Simulation summary

r2SCAN+rVV10 run on AcOH adsorbed on the bare MgO(100) surface, not dissociated, surface concentration 0.71E14 cm-2 (remark: at best metastable, as a reacted form is lower in r2SCAN+rVV10) finished: shortest interfacial O-Mg bond, adsorbate O to substrate Mg = 2.17 Å, largest change in C–O bond distance upon adsorption = -0.015 Å, largest change in C–C bond distance upon adsorption = -0.008 Å, largest change in C–H bond distance upon adsorption = 0.004 Å